DFT results

Calculations on triclinic W<sub>2</sub>MoO<sub>2</sub>Br<sub>11</sub> (P1) with r2SCAN+rVV10 yield a volume per atom of 29 Å³/atom. Calculations on orthorhombic YNiO<sub>3</sub> with r2SCAN yield a volume per atom of 11 Å³/atom. With r2SCAN, we obtain for triclinic NaCuFe<sub>2</sub>S<sub>4</sub> (P1) a volume per atom of 22 Å³/atom. With r2SCAN, we obtain for Y6Ni2In (Immm) a volume per atom of 26 Å³/atom. With r2SCAN, we obtain for CuPa2O6 (Cmce) a volume per atom of 12 Å³/atom. Calculations on tetragonal WF<sub>4</sub> (I4/mmm) with r2SCAN+U yield a volume per atom of 13 Å³/atom. With r2SCAN+rVV10, we obtain for rhombohedral BAsO<sub>3</sub> (R3c) a volume per atom of 13 Å³/atom. With r2SCAN, we obtain for YOsGa2 (Cmcm) a volume per atom of 18 Å³/atom.